Calculated properties

## Cs2RbGaOS2 in P21/c, (10-1) surface
DFT (r2SCAN) results
surface energy per unit area: 0.25 J/m^2

## Cs3AsTe4 in Pnma, (013) surface
r2SCAN+rVV10 results
surface energy per unit area: 0.26 J/m^2

## Cs2NaIrF6 in Fm-3m, (110) surface
DFT (r2SCAN) results
surface energy per unit area: 0.45 J/m^2

## TcRuB4 in Pmmn, (111) surface
DFT (r2SCAN) results
surface energy per unit area: 3.13 J/m^2

## ordered NaIn0.5Ga0.5Sn2(0 0 1) surface in P21
r2SCAN+rVV10 results
surface energy per unit area: 0.73 J/m^2

## ZrSnO3(10-11) surface in R3m
DFT (r2SCAN) results
remark: may be polar
surface energy per unit area: 0.86 J/m^2

## YIr3B in Pm-3m, (100) surface
r2SCAN+rVV10 results
surface energy per unit area: 2.66 J/m^2

## MgHf2N3(1 3 1) surface in C2/m
DFT (r2SCAN) results
surface energy per unit area: 1.45 J/m^2

## Tb2CoGeO6(1 1 2) surface in P21/c
r2SCAN+rVV10 results
surface energy per unit area: 1.64 J/m^2

## LiGa2SbTe2(1 1 6) surface in I-4m2
r2SCAN+rVV10 results
surface energy per unit area: 0.49 J/m^2

## YScO2S(01-12) surface in P3m1
DFT (r2SCAN) results
surface energy per unit area: 1.08 J/m^2

## Pt3Pb2Sb(1 1 0) surface in Cmcm
DFT (r2SCAN) results
surface energy per unit area: 0.78 J/m^2